First-principles data

When tetragonal InMg3Co (P4/mmm) is calculated with DFT (PBEsol) (remark: doubtful: the cell and its end members may not have kept one structure), the energy of mixing from CoIn4 and CoMg4 in the Pm-3m structure is -67.29 meV/atom.